{"formula": "β-Si3N4", "case": "B_Si-V_N pair, charge -1, spin 1/2, on the N site with 3 Si at a mean 1.73 Å, about Cs symmetry, nucleus: B with 3 N at 1.47 to 1.50 Å, part of the defect, 3.37 Å from the atom with the most spin", "xc": "PBEsol on HSE06 geometries", "remark": "this charge is never the stable one", "¹¹B isotropic HFCC [MHz]": 0.76, "A_dip(¹¹B) (A∥ = A_iso + 2A_dip) [MHz]": 0.92, "nuclear quadrupole coupling constant of ¹¹B [MHz]": 3.04, "N↑ − N↓ in the atom's Voronoi cell [electrons]": 0.013}
{"formula": "α-quartz SiO2", "case": "B_Si-C_Si pair, charge 0, spin 1/2, about C1 symmetry, nucleus: B with 3 O at 1.36 to 1.37 Å, part of the defect, 3.97 Å from the atom with the most spin", "xc": "DFT-HSE06", "remark": "in a test radical the isotropic part was over 25% off the all-electron value", "¹¹B isotropic HFCC [MHz]": 0.00, "A_dip(¹¹B) (A∥ = A_iso + 2A_dip) [MHz]": 0.37}
{"formula": "4H-SiC", "case": "B_C-F_i pair, 4H polytype, charge +1, spin 1/2, on the quasi-cubic site of C, about Cs symmetry, nucleus: B with 1 F at 1.43 Å and 3 Si at 1.92 to 2.08 Å, part of the defect and with the most spin", "xc": "r²SCAN on HSE06 geometries", "remark": "in a test radical the isotropic part was over 25% off the all-electron value", "¹¹B isotropic HFCC [MHz]": 40.3, "A_dip(¹¹B) (A∥ = A_iso + 2A_dip) [MHz]": 29.1}
{"formula": "hexagonal BN", "case": "H_i-H_i pair, at the measured lattice, charge -1, spin 1/2, about C2h symmetry, nucleus: B with 1 H at 1.41 Å and 3 N at 1.49 to 1.50 Å, 1.41 Å from the atom with the most spin, mean of 2 alike", "xc": "DD-PBE0 on HSE06 geometries", "remark": "this charge is never the stable one", "¹¹B isotropic HFCC [MHz]": 50.4, "A_dip(¹¹B) (A∥ = A_iso + 2A_dip) [MHz]": 17.1, "nuclear quadrupole coupling constant of ¹¹B [MHz]": 1.49, "N↑ − N↓ in the atom's Voronoi cell [electrons]": 0.120}
{"formula": "Si", "case": "Au_Si-B_Si pair, charge 0, spin 1, about C1 symmetry, nucleus: B with 3 Si at 2.05 to 2.06 Å and 1 Au at 2.27 Å, part of the defect and with the most spin", "xc": "r²SCAN on HSE06 geometries", "remark": "the ground state is unsure; in a test radical the isotropic part was over 25% off the all-electron value", "¹¹B isotropic HFCC [MHz]": 22.4, "A_dip(¹¹B) (A∥ = A_iso + 2A_dip) [MHz]": 8.97}